PBEsol predicts that a single W adatom on one layer of pseudomorphic Ru on Cu(111) (remark: the same calculation in r2SCAN+rVV10 missed its lab check on metal adatoms; the adatom is metastable, as it's lower once it enters or rearranges the surface; the adatom is partly embedded, or the surface buckles under it; the added element's arrangement is assumed) has an energy change on adsorbing an isolated atom on the surface (negative if bound) of -8.553 eV.
r2SCAN+rVV10 predicts that an oxygen adatom on zirconium (0001) (remark: not checked against measurements; the slab's magnetism may be an artefact) has an energy change on adsorbing an isolated atom on the surface (negative if bound) of -9.037 eV.
RPBE predicts that a germanium adatom on zinc (0001) (remark: not checked against measurements) has an energy change on adsorbing an isolated atom on the surface (negative if bound) of -2.392 eV.
RPBE predicts that one Sb adatom on O/TiN(111) (θ_O = 1 ML, O on the sites of the next N layer) (remark: not checked against measurements; an idealized termination) has an energy change on adsorbing an isolated atom on the surface (negative if bound) of -0.228 eV.
r2SCAN+rVV10 predicts that a single adsorbed silver atom on a pseudomorphic silver double layer supported on Mo(110) (remark: this method missed its lab check on metal adatoms; the added element's arrangement is assumed) has an energy change on adsorbing an isolated atom on the surface (negative if bound) of -2.602 eV.
RPBE gives an individual N atom on an uncovered NiAl(110) substrate (remark: not checked against measurements) an energy change on adsorbing an isolated atom on the surface (negative if bound) of -4.883 eV.
PBEsol predicts that a phosphorus adatom on platinum (100) (remark: not checked against measurements) has an energy change on adsorbing an isolated atom on the surface (negative if bound) of -7.088 eV.
RPBE predicts that a single S adatom on bare ZrN(100) (remark: not checked against measurements; the program warned about an electronic state) has an energy change on adsorbing an isolated atom on the surface (negative if bound) of -4.403 eV.
r2SCAN+rVV10 predicts that an iron adatom on rhodium (110) (remark: this method missed its lab check on metal adatoms; the slab's magnetism may be an artefact) has an energy change on adsorbing an isolated atom on the surface (negative if bound) of -4.951 eV.
HSE06+D3(BJ)//r2SCAN+rVV10 predicts that a single Hf adatom on Si(100)-(2×1):Cl (1 Cl per Si dimer atom) (remark: the same calculation in r2SCAN+rVV10 missed its lab check on metal adatoms; the adatom is metastable, as it's lower once it enters or rearranges the surface; it lies within the top layers, so is no ordinary adatom) has an energy change on adsorbing an isolated atom on the surface (negative if bound) of -3.731 eV.
PBEsol gives a single Cu adatom on Al(111) with both in-plane lattice constants reduced by 3% (remark: the same calculation in r2SCAN+rVV10 missed its lab check on metal adatoms) an energy change on adsorbing an isolated atom on the surface (negative if bound) of -2.992 eV.
r2SCAN+rVV10 gives an aluminum adatom on niobium (100) (remark: this method missed its lab check on metal adatoms) an energy change on adsorbing an isolated atom on the surface (negative if bound) of -4.537 eV.
r2SCAN+rVV10 predicts that a single Ti adatom on Ni(100) (remark: this method missed its lab check on metal adatoms) has an energy change on adsorbing an isolated atom on the surface (negative if bound) of -5.344 eV.
r2SCAN+rVV10 predicts that a single Ti adatom on W(110) with both in-plane lattice constants reduced by 3% (remark: this method missed its lab check on metal adatoms) has an energy change on adsorbing an isolated atom on the surface (negative if bound) of -5.075 eV.
r2SCAN+rVV10 gives an isolated Co atom adsorbed on Ru(0001) covered by two pseudomorphic Cu overlayers (remark: this method missed its lab check on metal adatoms; the added element's arrangement is assumed) an energy change on adsorbing an isolated atom on the surface (negative if bound) of -3.140 eV.
r2SCAN+rVV10 predicts that a single Ti adatom on 3%-biaxially-tensile-strained graphene (remark: this method missed its lab check on metal adatoms) has an energy change on adsorbing an isolated atom on the surface (negative if bound) of -1.805 eV.
RPBE predicts that a lone ruthenium atom on iridium (111) carrying 25% of a monolayer of oxygen (remark: the same calculation in r2SCAN+rVV10 missed its lab check on metal adatoms; the adatom is metastable, as it's lower once it enters or rearranges the surface; the added element's arrangement is assumed) has an energy change on adsorbing an isolated atom on the surface (negative if bound) of -5.280 eV.
r2SCAN+rVV10 gives a bismuth adatom on titanium (0001) (remark: this method missed its lab check on metal adatoms) an energy change on adsorbing an isolated atom on the surface (negative if bound) of -4.084 eV.
rev-vdW-DF2 gives an adsorbed Pd monomer on clean α-Al₂O₃(0001) (remark: the same calculation in r2SCAN+rVV10 missed its lab check on metal adatoms) an energy change on adsorbing an isolated atom on the surface (negative if bound) of -1.611 eV.
PBEsol gives a single Ru adatom on monolayer MoTe2 (remark: the same calculation in r2SCAN+rVV10 missed its lab check on metal adatoms; the adatom is metastable, as it's lower once it enters or rearranges the surface) an energy change on adsorbing an isolated atom on the surface (negative if bound) of -3.571 eV.
r2SCAN+rVV10 predicts that a single P adatom on Au(100) (remark: not checked against measurements) has an energy change on adsorbing an isolated atom on the surface (negative if bound) of -4.093 eV.
r2SCAN+rVV10 predicts that a sulfur adatom on palladium (100) (remark: not checked against measurements; the slab's magnetism may be an artefact) has an energy change on adsorbing an isolated atom on the surface (negative if bound) of -5.827 eV.
PBEsol gives Ag₁ on 1.5% biaxially strained (tensile) monolayer WSe₂ (remark: the same calculation in r2SCAN+rVV10 missed its lab check on metal adatoms) an energy change on adsorbing an isolated atom on the surface (negative if bound) of -0.706 eV.
r2SCAN+rVV10 gives a single N atom adsorbed on monolayer WS₂ (remark: not checked against measurements; the adatom is metastable, as it's lower once it enters or rearranges the surface) an energy change on adsorbing an isolated atom on the surface (negative if bound) of -0.986 eV.
rev-vdW-DF2 predicts that an individual B atom on an uncovered TiC(100) substrate (remark: not checked against measurements) has an energy change on adsorbing an isolated atom on the surface (negative if bound) of -5.491 eV.
PBEsol gives an isolated Sn adatom on clean β-Si₃N₄(0001) (remark: the same calculation in r2SCAN+rVV10 missed its lab check on metal adatoms; the surface is metastable, as it has a lower form) an energy change on adsorbing an isolated atom on the surface (negative if bound) of -4.131 eV.
RPBE predicts that a single H adatom on bare RuO2(110) (remark: not checked against measurements; the slab's magnetism may be an artefact) has an energy change on adsorbing an isolated atom on the surface (negative if bound) of -3.237 eV.
PBEsol predicts that a rhodium adatom on silver (100) (remark: the same calculation in r2SCAN+rVV10 missed its lab check on metal adatoms) has an energy change on adsorbing an isolated atom on the surface (negative if bound) of -4.061 eV.
r2SCAN+rVV10 predicts that one C atom adsorbed on a monolayer of h-BN (remark: not checked against measurements; the adatom is metastable, as it's lower once it enters or rearranges the surface) has an energy change on adsorbing an isolated atom on the surface (negative if bound) of -1.069 eV.
RPBE predicts that a single Pd adatom on Mg(0001) (remark: the same calculation in r2SCAN+rVV10 missed its lab check on metal adatoms) has an energy change on adsorbing an isolated atom on the surface (negative if bound) of -3.282 eV.
r2SCAN+rVV10 predicts that an individual Sn atom on an uncovered MgO(100) substrate (remark: this method missed its lab check on metal adatoms) has an energy change on adsorbing an isolated atom on the surface (negative if bound) of -1.517 eV.
HSE06+D3(BJ)//r2SCAN+rVV10 gives a single B adatom on clean Ge(100)-p(2×2) with buckled dimers (remark: not checked against measurements; the adatom is metastable, as it's lower once it enters or rearranges the surface) an energy change on adsorbing an isolated atom on the surface (negative if bound) of -3.641 eV.